Within B2GP-PLYP-D3(BJ)//ωB97X-D3(BJ), H⁻ formation from gaseous PbH4 by electron-induced ion-pair dissociation, leaving PbH3⁺ (remark: not checked against measurements) is found to have a thermodynamic energy threshold E_thr at 0 K of 9.66 eV.